H at an interstitial site (Hᵢ) in MoSeCl [P-1, #2] was studied in r2SCAN+rVV10, against HSE06's band edges, where its depth of the deepest CTL from the closest band edge equals 0.67 eV, its donor energy level below the bottom of the conduction band equals 0.98 eV, its acceptor transition level relative to the valence band maximum equals 0.72 eV and its E_f(H_i⁺, E_F = E_VBM) equals 1.61 eV.
A S dopant on a Cl site (SCl) in Tl₄SeCl₂ [I-42d, #122] was studied in a hydrogen-like model (on r2SCAN+rVV10's band mass) (remark: a hydrogen-like estimate), where its depth of the deepest CTL from the closest band edge equals 0.01 eV and its dopant acceptor level above the VBM equals 0.01 eV.
Within r2SCAN, against HSE06's band edges, N on O's site in BaSiO3 [P212121] is found to have a depth of the deepest CTL from the closest band edge of 2.35 eV, a defect luminescence band maximum of 2.81 eV and a classical energy barrier to non-radiative capture at the defect of 1.61 eV.
Within r2SCAN+rVV10, against HSE06's band edges, Pd on Ag's site in AgCdBeAlS4 [I-4] is found to have a depth of the deepest CTL from the closest band edge of 1.11 eV, a donor energy level below the bottom of the conduction band of 2.51 eV, an acceptor transition level relative to the valence band maximum of 2.11 eV, a classical energy barrier to non-radiative capture at the defect of 1.06 eV and an acceptor PL peak energy of 1.54 eV.
Within r2SCAN+rVV10, against HSE06's band edges, H at an interstitial site (Hᵢ) in BeTe [P4₂/mnm, #136] is found to have a depth of the deepest CTL from the closest band edge of 0.69 eV, a donor energy level below the bottom of the conduction band of 1.94 eV, an acceptor transition level relative to the valence band maximum of 0.69 eV and an E_f(H_i⁺, E_F = E_VBM) of 1.32 eV.
An O monovacancy (VO) in Mg₂Zr₅O₁₂ [P1, #1] was studied in r2SCAN, against HSE06's band edges, where its depth of the deepest CTL from the closest band edge equals 1.74 eV.
Within r2SCAN+rVV10, against HSE06's band edges, a P dopant on a S site (PS) in Rb₅Li₄CuMg₂Zn₃TeS₉ [P1, #1] is found to have a depth of the deepest CTL from the closest band edge of 1.06 eV, a donor energy level below the bottom of the conduction band of 3.11 eV and a dopant acceptor level above the VBM of 1.06 eV.
Within r2SCAN, against HSE06's band edges, an O monovacancy (VO) in inverse spinel Mg₂TiO₄ [Imma, #74] is found to have a depth of the deepest CTL from the closest band edge of 0.97 eV.
Interstitial H in Zn4GeTe5 [P3m1] was studied in r2SCAN+rVV10, against HSE06's band edges, where its depth of the deepest CTL from the closest band edge equals 0.53 eV, its donor energy level below the bottom of the conduction band equals 1.09 eV, its acceptor transition level relative to the valence band maximum equals 0.53 eV and its E_f(H_i⁺, E_F = E_VBM) equals 1.25 eV.
Na on Ca's site in K3Ca12Bi4Se3Br9 [R32] was studied in r2SCAN, against HSE06's band edges, where its depth of the deepest CTL from the closest band edge equals 0.29 eV, its acceptor transition level relative to the valence band maximum equals 0.29 eV, its classical energy barrier to non-radiative capture at the defect equals 1.46 eV and its acceptor PL peak energy equals 1.59 eV.
Within r2SCAN+rVV10, against HSE06's band edges, a F dopant on an O site (FO) in P₄O₆ [P2₁/m, #11] is found to have a depth of the deepest CTL from the closest band edge of 2.04 eV, a dopant donor ionisation energy from the conduction-band edge of 2.04 eV and an acceptor transition level relative to the valence band maximum of 2.85 eV.
Within r2SCAN+rVV10, against HSE06's band edges, H at an interstitial site (Hᵢ) in In₂Ga₇AlAs₁₀ [P1, #1] is found to have a depth of the deepest CTL from the closest band edge of 0.62 eV, a donor energy level below the bottom of the conduction band of 0.62 eV, an acceptor transition level relative to the valence band maximum of 0.72 eV and an E_f(H_i⁺, E_F = E_VBM) of 1.34 eV.
A Be dopant on an Al site (BeAl) in ScIn₅GaAl₅TeS₁₇ [P1, #1] was studied in r2SCAN, against HSE06's band edges, where its depth of the deepest CTL from the closest band edge equals 0.60 eV and its dopant acceptor level above the VBM equals 0.60 eV.
Within r2SCAN+rVV10, against HSE06's band edges, interstitial H in Bi4GeS7 [P-3m1] is found to have a depth of the deepest CTL from the closest band edge of 0.02 eV, a donor energy level below the bottom of the conduction band of 0.02 eV, an acceptor transition level relative to the valence band maximum of 1.25 eV and an E_f(H_i⁺, E_F = E_VBM) of 0.11 eV.
Sr vacancy in Sr2HfZrO6 [P21/c] was studied in r2SCAN, against HSE06's band edges, where its depth of the deepest CTL from the closest band edge equals 1.06 eV.
Within r2SCAN, against HSE06's band edges, a Ga dopant on a Ge site (GaGe) in Li₂Ag₈Be₅Ge₄SiS₂₀ [C2, #5] is found to have a depth of the deepest CTL from the closest band edge of 0.19 eV and a dopant acceptor level above the VBM of 0.19 eV.